First-principles data

rhombohedral WSi2P4 [R3m, no. 160] / HSE / calculated least direct gap 1.09 eV / calculated band gap with spin-orbit coupling 0.76 eV
Mg2ZnBeTe4 [I-4] / the study of doping limits (r2SCAN, against HSE06's band edges) / p-type doping limit above the valence-band top -0.17 eV / n-type doping limit below the conduction-band bottom 0.85 eV
monoclinic Cs8(SH)4(SeH)3F [Pm, no. 6] / derived from HSE06, and from the study of self-trapping (r2SCAN+rVV10, with the carrier's self-interaction removed), with any spin-orbit correction / calculated band gap, with any spin-orbit shift, less the depth of the self-trapped hole's level 1.51 eV
rhombohedral MnPt2Zn2Al2(01-15) slab [R-3m, no. 166] / RPBE / adsorption energy of H by RPBE 0.32 eV